DFT results

Compound  Space group  Theory  Result
tetragonal Sr2Pd3AuAs4  P-4m2  DFT-r2SCAN  bare conduction-electron plasma energy E_p 4.01 eV; smallest principal value of unscreened ħω_p 3.07 eV; lowest volume plasmon energy E_p 13.57 eV; plasmonic quality factor −ε_1/ε_2 at 633 nm 0.64; α_s (opaque sample) 41 %; fraction of daylight transmitted by a 10-nm-thick film 49 %
rhombohedral Zr2Co3Pt  R-3m  DFT-r2SCAN  bare conduction-electron plasma energy E_p 3.05 eV; lowest volume plasmon energy E_p 15.42 eV; plasmonic quality factor −ε_1/ε_2 at 633 nm 0.11; α_s (opaque sample) 38 %; fraction of daylight transmitted by a 10-nm-thick film 18 %; width of the energy range where the principal components of Re ε differ in sign 0.00 eV
tetragonal HfRh5Al4  P4/mmm  DFT-r2SCAN  bare conduction-electron plasma energy E_p 4.39 eV; lowest volume plasmon energy E_p 20.23 eV; plasmonic quality factor −ε_1/ε_2 at 633 nm 0.07; α_s (opaque sample) 45 %; fraction of daylight transmitted by a 10-nm-thick film 30 %; width of the energy range where the principal components of Re ε differ in sign 0.00 eV
tetragonal Sc3Co2Al  P4/mmm  DFT-r2SCAN  bare conduction-electron plasma energy E_p 3.38 eV; smallest principal value of unscreened ħω_p 0.64 eV; lowest volume plasmon energy E_p 13.99 eV; α_s (opaque sample) 48 %; fraction of daylight transmitted by a 10-nm-thick film 24 %; width of the energy range where the principal components of Re ε differ in sign 0.03 eV